formula & symmetry & case & method & result & experiment \\
\hline
IrOs$_{4}$ & R3m & - & r2SCAN & crystal density 22.52 g/cm3; E$_{hull}$ (compound itself excluded from the hull) 16 meV atom⁻¹; cohesive energy per atom 7.91 eV/atom; N(E$_{F}$) 0.63 per eV per atom & - \\
TcCoF$_{6}$ & R$\bar{3}$ & - & r2SCAN+U & crystal density 4.30 g/cm3; E$_{hull}$ (compound itself excluded from the hull) -72 meV atom⁻¹ & - \\
BiCs & P4$_{1}$ & - & PBE & crystal density 4.61 g/cm3; E$_{hull}$ (compound itself excluded from the hull) 41 meV atom⁻¹; cohesive energy per atom 1.98 eV/atom & - \\
NaFeF4 & I41md & - & r2SCAN+U & crystal density 3.41 g/cm3; E$_{hull}$ (compound itself excluded from the hull) 37 meV atom⁻¹ & NaFeF4 (NaNbO2F2 type, P21/c): density = 3.28 g/cm³ (single crystal, measured density) \\
EuPbCl$_{4}$ & P4/mmm & - & r2SCAN & crystal density 4.91 g/cm3; cohesive energy per atom 3.76 eV/atom & - \\
YOCl & R$\bar{3}$m & - & r2SCAN+rVV10 & crystal density 4.05 g/cm3; E$_{hull}$ (compound itself excluded from the hull) -107 meV atom⁻¹; cohesive energy per atom 6.34 eV/atom & - \\
GeAs & C2/m & - & r2SCAN & crystal density 4.92 g/cm3; E$_{hull}$ (compound itself excluded from the hull) -13 meV atom⁻¹; cohesive energy per atom 3.44 eV/atom & density = 5.37 g/cm³ (SiAs type, directly measured density) \\
PbHgSr & P6$_{3}$mc & - & r2SCAN & crystal density 8.99 g/cm3; E$_{hull}$ (compound itself excluded from the hull) -42 meV atom⁻¹; cohesive energy per atom 2.28 eV/atom; N(E$_{F}$) 0.12 per eV per atom & - \\
α-MnNaO$_{2}$ & C2/m & - & PBE & crystal density 4.05 g/cm3; cohesive energy per atom 4.53 eV/atom & MnNaO2 (β, Pmmn): density = 4.2 g/cm³ \\
MnNaF$_{5}$ & C2/m & - & r2SCAN & crystal density 3.05 g/cm3; E$_{hull}$ (compound itself excluded from the hull) 26 meV atom⁻¹; cohesive energy per atom 4.03 eV/atom & - \\
Ni$_{4}$FeLa & P6$_{2}$22 & - & r2SCAN & crystal density 8.25 g/cm3; cohesive energy per atom 4.72 eV/atom; N(E$_{F}$) 0.702 per eV per atom & - \\
In$_{3}$Au$_{3}$GdLa$_{2}$ & Amm2 & - & r2SCAN & crystal density 10.21 g/cm3; E$_{hull}$ (compound itself excluded from the hull) 7 meV atom⁻¹; cohesive energy per atom 4.10 eV/atom; N(E$_{F}$) 0.45 per eV per atom & - \\
U2ReOs2 & Cmcm & no spin & r2SCAN & crystal density 20.14 g/cm3; cohesive energy per atom 7.02 eV/atom; N(E$_{F}$) 0.954 per eV per atom & - \\
Mn$_{4}$TlAsS$_{3}$ & Amm2 & - & r2SCAN & crystal density 4.40 g/cm3; E$_{hull}$ (compound itself excluded from the hull) 66 meV atom⁻¹; cohesive energy per atom 3.75 eV/atom & - \\
FeMnVSi & F$\bar{4}$3m & - & r2SCAN & crystal density 7.25 g/cm3; E$_{hull}$ (compound itself excluded from the hull) -29 meV atom⁻¹; cohesive energy per atom 4.72 eV/atom & - \\
Ti$_{2}$LaBaO$_{6}$ & P4/mmm & - & PBE & crystal density 6.13 g/cm3; E$_{hull}$ (compound itself excluded from the hull) -20 meV atom⁻¹; cohesive energy per atom 6.73 eV/atom; N(E$_{F}$) 0.29 per eV per atom & - \\
Ba$_{2}$CsBr$_{5}$ & I4/mcm & - & r2SCAN+rVV10 & crystal density 4.58 g/cm3; E$_{hull}$ (compound itself excluded from the hull) 24 meV atom⁻¹; cohesive energy per atom 3.99 eV/atom & Ba2CsBr5 (P21/c): density = 4.48 g/cm³ (single crystal, Eu-doped) \\
InPt$_{2}$Cs & I$\bar{4}$2d & - & r2SCAN & crystal density 8.86 g/cm3; cohesive energy per atom 3.43 eV/atom & - \\
MoSeI & F$\bar{4}$3m & - & r2SCAN+D4 & crystal density 6.83 g/cm3; E$_{hull}$ (compound itself excluded from the hull) -2 meV atom⁻¹ & - \\
IrBiSe$_{2}$S & Pnma & - & r2SCAN+rVV10 & crystal density 8.98 g/cm3; cohesive energy per atom 4.15 eV/atom & - \\
Al$_{2}$NiTc & Fm$\bar{3}$m & - & r2SCAN & crystal density 6.84 g/cm3; E$_{hull}$ (compound itself excluded from the hull) 47 meV atom⁻¹; cohesive energy per atom 5.06 eV/atom; N(E$_{F}$) 0.35 per eV per atom & - \\
Fe$_{6}$As$_{2}$P & Amm2 & - & r2SCAN & crystal density 7.54 g/cm3; E$_{hull}$ (compound itself excluded from the hull) 65 meV atom⁻¹; cohesive energy per atom 4.23 eV/atom; N(E$_{F}$) 0.39 per eV per atom & - \\
Ni$_{7}$Ti$_{6}$ & R$\bar{3}$m & - & r2SCAN & crystal density 6.87 g/cm3; E$_{hull}$ (compound itself excluded from the hull) 50 meV atom⁻¹; cohesive energy per atom 5.03 eV/atom; N(E$_{F}$) 0.88 per eV per atom & - \\
MgSiO$_{3}$ & R$\bar{3}$c & - & PBE & crystal density 3.90 g/cm3; E$_{hull}$ (compound itself excluded from the hull) 255 meV atom⁻¹; cohesive energy per atom 5.63 eV/atom & MgSiO3 (orthopyroxene, Pbca): density = 3.204 g/cm³ \\
As2S3 & Cc & - & vdW-DF-cx & crystal density 3.62 g/cm3 & As2S3 (phase not stated): density = 3.43 g/cm³ (300 K) \\
VCr$_{3}$O$_{6}$ & P$\bar{1}$ & - & r2SCAN+U & crystal density 5.12 g/cm3; E$_{hull}$ (compound itself excluded from the hull) 3 meV atom⁻¹ & - \\
MoOCl$_{3}$ & P$\bar{4}$2$_{1}$m & - & r2SCAN+rVV10 & crystal density 3.34 g/cm3; E$_{hull}$ (compound itself excluded from the hull) -14 meV atom⁻¹; cohesive energy per atom 3.99 eV/atom & MoOCl3 (monoclinic, P21/c): density = 3.151 g/cm³ (single crystal, X-ray density, X-ray diffraction) \\
Al$_{8}$La$_{3}$Sr & P$\bar{4}$m2 & - & r2SCAN & crystal density 4.41 g/cm3; E$_{hull}$ (compound itself excluded from the hull) 4 meV atom⁻¹; cohesive energy per atom 4.00 eV/atom; N(E$_{F}$) 0.62 per eV per atom & - \\
Rh$_{4}$Mn$_{3}$LaO$_{12}$ & Im$\bar{3}$ & - & PBE & crystal density 6.95 g/cm3; E$_{hull}$ (compound itself excluded from the hull) 82 meV atom⁻¹; cohesive energy per atom 5.22 eV/atom & - \\
CrLi$_{3}$O$_{4}$ & Pmn2$_{1}$ & - & r2SCAN & crystal density 2.74 g/cm3; E$_{hull}$ (compound itself excluded from the hull) -44 meV atom⁻¹; cohesive energy per atom 4.65 eV/atom & - \\
Cd$_{2}$Na$_{2}$Si$_{2}$O$_{7}$ & C2 & - & r2SCAN & crystal density 3.95 g/cm3; E$_{hull}$ (compound itself excluded from the hull) 48 meV atom⁻¹; cohesive energy per atom 4.83 eV/atom & - \\
CuFeO(AsO4) & C2/c & - & r2SCAN & crystal density 4.82 g/cm3; E$_{hull}$ (compound itself excluded from the hull) 45 meV atom⁻¹; cohesive energy per atom 4.46 eV/atom & - \\